We ran PET-MAD-S 1.6 (machine-learned potential) on a (112̄0)-oriented surface of CuPt-ordered InAs₀.₅Sb₀.₅ (6.7 Å thick film) and found that its surface energy γ is 0.5 J m⁻².
We ran revPBE+D3(BJ) on a (111)-oriented surface of antifluorite Li₂S [Fm3̄m, #225] (9.9 Å thick film) (remark: doubtful: it includes the strain energy of another functional's geometry) and found that its surface energy γ is 0.8 J m⁻².
We ran PET-OMat-S (machine-learned potential) on a (112̄0)-oriented surface of trigonal ordered Ga₀.₅Al₀.₅N [P3m1, #156] (4.7 Å thick film) and found that its surface energy γ is 2.0 J m⁻².
When Si (Fd-3m) is measured, the surface energy is 1.24 J/m² (single crystal, solid-vapour). When the (001) surface of beta-tin Si [I41/amd] (4.6 Å film) is calculated with RPBE, the surface energy γ is 0.7 J m⁻².
As measured, SiO2 (phase not stated) has a mean surface energy of 0.287 J/m². When a (100)-oriented surface of rutile-type SiO₂ (6.3 Å thick film) is calculated with BKS (force field), the surface energy γ is 3.0 J m⁻².
We ran SevenNet-0 (machine-learned potential) on a (100)-oriented surface of monoclinic ordered W₀.₅Mo₀.₅Si₂ [C2/m, #12] (3.9 Å thick film) and found that its surface energy γ is 1.5 J m⁻².
We ran r²SCAN+D3(BJ)-ATM on a (001)-oriented surface of FeSi-type AuBe (7.0 Å thick film) and found that its surface energy γ is 1.4 J m⁻².
We ran rigid-ion Morse (force field) on a (112̄0)-oriented surface of trigonal ordered Mg₀.₅Zn₀.₅O [P3m1, #156] (6.5 Å thick film) and found that its surface energy γ is 1.3 J m⁻².
When a (001)-oriented surface of monoclinic Al4 Ni3 [C2/m, #12] (9.1 Å thick film) is calculated with PBEsol, the surface energy γ is 1.6 J m⁻².
We ran PBEsol on a (001)-oriented surface of cubic Pd1 Se2 [Pa3̄, #205] (12.5 Å thick film) (remark: doubtful: it includes the strain energy of another functional's geometry) and found that its surface energy γ is 0.5 J m⁻².
When a (112̄0)-oriented surface of trigonal Al1 As1 In2 P2 [P3m1, #156] (6.2 Å thick film) is calculated with PBE, the surface energy γ is 0.6 J m⁻².
We ran PBEsol on a (112̄0)-oriented surface of hexagonal Ag1 Co1 Cu2 [P6̄m2, #187] (7.8 Å thick film) and found that its surface energy γ is 1.5 J m⁻².
When the (11-20) surface of LaY [R3m] (7.4 Å film) is calculated with PBE, the surface energy γ is 0.9 J m⁻².
We ran PBE on the (10-10) surface of SrMg2FeH8 [P-3m1] (7.8 Å film) (remark: doubtful) and found that its surface energy γ is 0.5 J m⁻².
We ran PBE+D3 on a (112̄0)-oriented surface of trigonal Al2 Si2 Sr1 [P3̄m1, #164] (8.4 Å thick film) (remark: doubtful: it includes the strain energy of another functional's geometry) and found that its surface energy γ is 1.0 J m⁻².
When the (110) surface of RbCl [Pm-3m] (16.5 Å film) is calculated with PET-OMat-S+D3(BJ) (machine-learned potential), the surface energy γ is 0.3 J m⁻².
We ran r²SCAN+rVV10 on a (010)-oriented surface of orthorhombic Ge1 Mg1 P2 [Pna2₁, #33] (16.3 Å thick film) (remark: doubtful: it includes the strain energy of another functional's geometry) and found that its surface energy γ is 0.8 J m⁻².
When the (100) surface of CsKH2F4 [I422] (5.9 Å film) is calculated with PBEsol (remark: doubtful: the cells may differ in a second way, such as a distortion that only some of them made, so their differences needn't come from the stated change), the surface energy γ is 0.1 J m⁻².
We ran PBE on a (001)-oriented surface of cubic Te2 Ti1 [Fd3̄m, #227] (5.4 Å thick film) (remark: doubtful: it includes the strain energy of another functional's geometry) and found that its surface energy γ is 0.3 J m⁻².
We ran PET-MAD-S 1.6 (machine-learned potential) on a (110)-oriented surface of cubic Re2 Ta1 Ti1 [Fm3̄m, #225] (4.5 Å thick film) and found that its surface energy γ is 3.2 J m⁻².
We ran PW91 on the (100) surface of Pd2GeSi [P21] (9.9 Å film) (remark: doubtful: it includes the strain energy of another functional's geometry) and found that its surface energy γ is 0.6 J m⁻².
We ran LDA on a (001)-oriented surface of orthorhombic TiNiSi (13.9 Å thick film) (remark: doubtful: it includes the strain energy of another functional's geometry) and found that its surface energy γ is 3.1 J m⁻².
When a (100)-oriented surface of monoclinic C3 Ta2 Zr1 [P2₁/m, #11] (11.1 Å thick film) is calculated with r²SCAN+D3(BJ)-ATM (remark: doubtful: it includes the strain energy of another functional's geometry), the surface energy γ is 3.6 J m⁻².
We ran PBE on a (010)-oriented surface of orthorhombic NiGe (7.0 Å thick film) and found that its surface energy γ is 1.4 J m⁻².
When a (112̄0)-oriented surface of hexagonal B1 C1 Li1 [P6₃/mmc, #194] (5.5 Å thick film) is calculated with PET-OMAD-S (machine-learned potential), the surface energy γ is 2.9 J m⁻².
We ran LDA on the (100) surface of ε-Ti2N [P42/mnm] (12.4 Å film) (remark: doubtful: it includes the strain energy of another functional's geometry) and found that its surface energy γ is 3.3 J m⁻².
We ran PBEsol on the (11-20) surface of LiFeSSe [P3m1] (3.5 Å film) (remark: doubtful: it includes the strain energy of another functional's geometry) and found that its surface energy γ is 0.2 J m⁻².
We ran PET-OMat-S (machine-learned potential) on the (10-10) surface of NiAs-type SnCu [P63/mmc] (10.9 Å film) and found that its surface energy γ is 0.7 J m⁻².
We ran LDA on a (110)-oriented surface of cubic Al1 H4 Li1 [P4̄3m, #215] (14.2 Å thick film) (remark: doubtful: it includes the strain energy of another functional's geometry) and found that its surface energy γ is 0.3 J m⁻².
When a (010)-oriented surface of orthorhombic Al6 Cu1 Ni5 [Cmmm, #65] (12.2 Å thick film) is calculated with PBEsol, the surface energy γ is 1.8 J m⁻².
When HfC (phase not stated) is measured, the mean surface energy is 1.825 J/m² (1773 K, multiphase equilibrium). When a (110)-oriented surface of zinc-blende HfC [F4̄3m, #216] (7.1 Å thick film) is calculated with r²SCAN (remark: doubtful: it includes the strain energy of another functional's geometry), the surface energy γ is 2.2 J m⁻².
When a (112̄0)-oriented surface of hexagonal Mo1 N1 [P6₃/mmc, #194] (7.2 Å thick film) is calculated with PBE, the surface energy γ is 2.3 J m⁻².